First-principles data

r2SCAN+DMFT at 600 K with a fixed double counting predicts that FeNi₇ [Fm3̄m] (remark: sensitive to the assumed scattering) has a S²σ (paramagnetic, DMFT, T = 600 K) of 10.3 μW/(cm K²).